Simulation summary

compound & case & functional & remark & ¹⁷O QCC (C_Q) [MHz] & EFG tensor asymmetry \\
\hline
InGaZnO$_{4}$ (amorphous, low density, 5.24 g/cm³) & O atom (bonded to 1 In, 1 Ga and 1 Zn; 3.19 Å from the defect) at an O vacancy (charge +2; the missing O was bonded to 1 In and 2 Ga; nearest metals Ga at 1.9 Å, Ga at 2.2 Å, In at 2.7 Å, Ga at 3.2 Å and Zn at 3.5 Å) & r²SCAN & such values missed their lab check; a learned potential made the glass & 3.94 & 0.64 \\